DFT results

At the DFT-LDA level, Li-V co-doped wurtzite AlN with 8.33% Li and 8.33% V on the cation sites (zero stress, single Al40Li4V4N48 SQS, lowest-energy unconstrained switching path found, 48 f.u. reversed) (remark: not checked against measurements; a structure has almost no gap, so the k-mesh may be too coarse; an electronic state is unsure) shows a ferroelectric switching barrier of 65.9 meV per formula unit. According to r2SCAN meta-GGA, orthorhombic Pca2₁ ZrO2 ((011) orientation, -3% biaxial strain, uniform P reversal, SA pathway (O across the cation planes) via Pbcm) (remark: not checked against measurements) has a ferroelectric switching barrier of 127.1 meV per formula unit and a switched charge density along c divided by two (P_s) of 65.3 μC/cm2. At the r2SCAN meta-GGA level, wz-Al0.67Sc0.33N with a cation-site Y concentration of 16.7% ((0001) epitaxial film, biaxial strain of +1%, alloy modelled by one Al24Sc16Y8N48 SQS, spatially uniform P reversal passing through hexagonal BN-like layers) (remark: not checked against measurements) shows a ferroelectric switching barrier of 143.6 meV per formula unit and an energy of the switched state referenced to the as-built state, dopants staying on the same sites of -0.4 meV per formula unit. According to DFT-LDA, polar orthorhombic (Pca21) HfO2 with La on 6.25% of the cation sites and Ta on 6.25% of the cation sites (film orientation (001), biaxial strain -2%, one Hf28La2Ta2O64 SQS, switching path: uniform, via tetragonal) (remark: not checked against measurements) has a ferroelectric switching barrier of 54.3 meV per formula unit, an energy of the switched state referenced to the as-built state, dopants staying on the same sites of -6.8 meV per formula unit and a switched charge density along c divided by two (P_s) of 59.1 μC/cm2. According to r2SCAN meta-GGA, wz-ZnO with a cation-site Ca concentration of 25% ((0001) film, +3% biaxial strain, one Zn36Ca12O48 SQS, lowest-barrier unconstrained switching path found, 48 f.u.) (remark: not checked against measurements) has a ferroelectric switching barrier of 28.5 meV per formula unit. At the HSE06 on r²SCAN+rVV10 geometries level, Sc/H co-substituted polar orthorhombic ZrO2, Sc at 3.12% of the cation sublattice and H at 1.56% of the anion sublattice (fully relaxed at zero stress, one Zr31ScO63H special quasirandom structure, uniform switching path that exchanges the polar and spacer layers) (remark: not checked against measurements; the band's highest image may be no saddle; may be too low, as this method's own top may lie elsewhere; another path to the same state is lower) shows a ferroelectric switching barrier of 50.9 meV per formula unit. At the r²SCAN+rVV10 level, wz-ZnO with a cation-site Mn concentration of 4.17% (no applied stress, one quasirandom Zn46Mn2O48 supercell, single-domain homogeneous reversal by way of the h-BN-type structure) (remark: not checked against measurements; a structure has almost no gap, so the k-mesh may be too coarse) shows a ferroelectric switching barrier of 103.6 meV per formula unit and an energy of the switched state referenced to the as-built state, dopants staying on the same sites of 0.0 meV per formula unit. According to HSE06 on r²SCAN+rVV10 geometries, polar orthorhombic (Pca21) ZrO2 with Sn on 6.25% of the cation sites ((111) film, 0% biaxial strain, one Zr30Sn2O64 SQS, lowest-barrier unconstrained switching path found, 32 f.u.) (remark: not checked against measurements) has a ferroelectric switching barrier of 32.0 meV per formula unit. At the r²SCAN+rVV10 level, wz-AlN with a cation-site Dy concentration of 25% (zero stress, single Al36Dy12N48 SQS, lowest-energy unconstrained switching path found, 48 f.u. reversed) (remark: not checked against measurements) shows a ferroelectric switching barrier of 61.4 meV per formula unit. At the r2SCAN meta-GGA level, ferroelectric orthorhombic ZrO2 (space group Pca21) with 3.12% of the anion sites occupied by N and 3.12% by H (mechanically free, Zr32O60N2H2 cell, homogeneous polarization reversal along the pathway through the tetragonal polymorph) (remark: not checked against measurements) shows a ferroelectric switching barrier of 35.3 meV per formula unit, an energy of the switched state referenced to the as-built state, dopants staying on the same sites of 0.0 meV per formula unit and a switched charge density along c divided by two (P_s) of 48.9 μC/cm2. According to r2SCAN meta-GGA, polar orthorhombic (Pca21) HfO2 with Cr on 12.5% of the cation sites and compensating vacancies on 3.12% of the O sites (stress-free, one quasi-random Hf28Cr4O62 cell, uniform polarization reversal through the tetragonal structure) (remark: not checked against measurements; the tetragonal structure is distorted) has a ferroelectric switching barrier of 102.8 meV per formula unit, an energy of the switched state referenced to the as-built state, dopants staying on the same sites of 38.9 meV per formula unit and a switched charge density along c divided by two (P_s) of 38.0 μC/cm2. At the HSE06 on r²SCAN+rVV10 geometries level, polar orthorhombic (Pca21) HfO2 with Sc on 12.5% of the cation sites and compensating vacancies on 3.12% of the O sites ((111) film, -2% biaxial strain, Hf28Sc4O62 SQS cell, homogeneous polarization switching via Pbcm with O crossing the cation planes) (remark: not checked against measurements; includes an atom's hop to another site) shows a ferroelectric switching barrier of 189.6 meV per formula unit.